{"compound": "(001) AlCu surface", "space_group": "C2/m, No. 12", "system": "film thickness 4.3 Å", "method": "rVV10", "remark": "doubtful: it includes the strain energy of another functional's geometry", "surface energy γ [J m⁻²]": 1.26}
{"compound": "(10-10) Zn2SSe surface", "space_group": "P63mc, No. 186", "system": "film thickness 10.1 Å", "method": "PBEsol", "surface energy γ [J m⁻²]": 0.51}
{"compound": "(001) B20 RuGe surface", "space_group": "P213, No. 198", "system": "film thickness 9.6 Å", "method": "PBE", "surface energy γ [J m⁻²]": 1.62}
{"compound": "(110) TiPtSi surface", "space_group": "F-43m, No. 216", "system": "film thickness 4.2 Å", "method": "rev-vdW-DF2", "remark": "doubtful: it includes the strain energy of another functional's geometry", "surface energy γ [J m⁻²]": 2.22}
{"compound": "Mg5ZnO6", "space_group": "C2/m", "system": "(100) surface, 19.2 Å film", "method": "MACE-MPA-0+D3(BJ) (machine-learned potential)", "surface energy γ [J m⁻²]": 1.17}
{"compound": "(001) B20 CoGe surface", "system": "film thickness 9.1 Å", "method": "PET-OMat-S (machine-learned potential)", "surface energy γ [J m⁻²]": 1.26}
{"compound": "(11-20) CdHgZnS3 surface", "space_group": "P3m1, No. 156", "system": "film thickness 4.1 Å", "method": "PBE", "surface energy γ [J m⁻²]": 0.19}
{"compound": "(11-20) CdZnSe2 surface", "space_group": "P3m1, No. 156", "system": "film thickness 6.2 Å", "method": "PBEsol", "surface energy γ [J m⁻²]": 0.32}
{"compound": "(11-20) Ti4CdAlC2 surface", "space_group": "P-6m2, No. 187", "system": "film thickness 4.6 Å", "method": "PET-OMat-S (machine-learned potential)", "surface energy γ [J m⁻²]": 2.13}
{"compound": "Ti", "space_group": "P6/mmm", "system": "(11-20) surface, 11.4 Å film", "method": "LDA", "remark": "doubtful: it includes the strain energy of another functional's geometry", "surface energy γ [J m⁻²]": 2.30, "experiment": "Ti (P63/mmc): mean surface energy = 1.7 J/m²"}
{"compound": "(110) Mo3MnAl2 surface", "space_group": "P4mm, No. 99", "system": "film thickness 8.7 Å", "method": "PBE", "remark": "doubtful: it includes the strain energy of another functional's geometry", "surface energy γ [J m⁻²]": 2.12}
{"compound": "CaHgF2I2", "space_group": "R-3m", "system": "(11-20) surface, 3.9 Å film", "method": "PBEsol", "surface energy γ [J m⁻²]": 0.09}
{"compound": "(010) PtCu2 surface", "space_group": "P21/m, No. 11", "system": "film thickness 4.1 Å", "method": "MEAM (force field)", "surface energy γ [J m⁻²]": 1.71}
{"compound": "CaHCl", "space_group": "P63/mmc", "system": "(11-20) surface, 3.8 Å film", "method": "PET-MAD-S 1.6 (machine-learned potential)", "surface energy γ [J m⁻²]": 0.46}
{"compound": "KMo3Te3", "space_group": "P63/m", "system": "(0001) surface, 11.4 Å film", "method": "LDA", "remark": "doubtful: it includes the strain energy of another functional's geometry", "surface energy γ [J m⁻²]": 0.93}
{"compound": "(100) LaTe2 surface", "space_group": "Pma2, No. 28", "system": "film thickness 15.8 Å", "method": "vdW-DF", "remark": "doubtful: it includes the strain energy of another functional's geometry", "surface energy γ [J m⁻²]": 0.59}
{"compound": "(100) TeSe surface", "space_group": "C2, No. 5", "system": "film thickness 22.0 Å", "method": "PBE", "surface energy γ [J m⁻²]": 0.34}
{"compound": "Ni2GeSi", "space_group": "Pmc21", "system": "(010) surface, 16.9 Å film", "method": "PBE", "remark": "doubtful: it includes the strain energy of another functional's geometry", "surface energy γ [J m⁻²]": 2.07}
{"compound": "(010) CSi2 surface", "space_group": "C2/m, No. 12", "system": "film thickness 8.1 Å", "method": "PET-OMAD-S (machine-learned potential)", "surface energy γ [J m⁻²]": 1.49}
{"compound": "(001) Sr2CuO3 surface", "space_group": "Immm, No. 71", "system": "film thickness 12.5 Å", "method": "PET-MAD-S 1.6 (machine-learned potential)", "surface energy γ [J m⁻²]": 0.65}
{"compound": "low quartz (SiO2)", "system": "(0001) surface, film thickness 10.9 Å", "method": "r²SCAN", "surface energy γ [J m⁻²]": 2.57, "experiment": "SiO2 (quartz, P3121): mean surface energy = 0.78 J/m² (powder)"}
{"compound": "(110) IrRhAl2 surface", "space_group": "P4/mmm, No. 123", "system": "film thickness 6.3 Å", "method": "optB88-vdW", "remark": "doubtful: it includes the strain energy of another functional's geometry", "surface energy γ [J m⁻²]": 1.98}
{"compound": "GaAlN2", "space_group": "P3m1", "system": "(11-20) surface, 4.7 Å film", "method": "PBE+D4", "remark": "doubtful: it includes the strain energy of another functional's geometry", "surface energy γ [J m⁻²]": 2.50}
{"compound": "Cs2SiF6", "space_group": "Fm-3m", "system": "(110) surface, 9.4 Å film", "method": "PBE", "surface energy γ [J m⁻²]": 0.19}